| compound | space group | observed | functional | result |
|---|---|---|---|---|
| rhombohedral K₂Sn₂O₃ | - | - | HSE | calculated band gap 1.64 eV |
| BaSiS3 | P212121 | - | r2SCAN+rVV10 | mean atomic volume 24.9 Å^3/atom |
| antifluorite cuprous sulfide | - | density 5.6 g/cm³ (β, cubic CaF2 type); Cu2S (phase not stated): cohesive energy 3.55 eV per atom (heats of formation) | GGA-PBE | volumetric mass density 6.09 g cm⁻³; energy above the convex hull of competing phases 106 meV/atom; cohesive energy E_c 3.41 eV atom⁻¹; electronic DOS g(E_F) 0.02 per eV per atom |
| MgZr2In7 | P4/m | - | r²SCAN | mean atomic volume 22.4 Å^3/atom |
| Co₄GeSi₃ | R3 | - | r²SCAN | heat of formation -0.34 eV atom⁻¹ |
| PtSnTe | Pca2₁ | - | r²SCAN | volumetric mass density 10.46 g cm⁻³; energy above the convex hull of competing phases -93 meV/atom; cohesive energy E_c 4.30 eV atom⁻¹ |
| CaGe(BO₃)₂ | R-3 | - | GGA-PBE | volumetric mass density 3.69 g cm⁻³; energy above the convex hull of competing phases 13 meV/atom; cohesive energy E_c 6.07 eV atom⁻¹ |
| olivine-type Mg₂SnS₄ | - | - | r²SCAN | heat of formation -1.16 eV atom⁻¹ |